{"compound": "amorphous InGaZnO4 (cooled at 3 K/ps)", "system": "O atom (bonded to 1 In and 2 Ga; 2.76 Å from the defect) at an O vacancy holding one H (charge -1; as H on metal; the missing O was bonded to 3 In; nearest metals In at 1.6 Å, In at 2.1 Å, In at 2.2 Å, Ga at 2.9 Å and Ga at 3.5 Å)", "method": "HSE06 on r2SCAN geometries", "remark": "such values missed their lab check; a learned potential made the glass; metals trap two of the electrons, and in HSE06 such forms are almost never as stable as charge +1", "oxygen-17 quadrupolar coupling C_Q [MHz]": 5.09}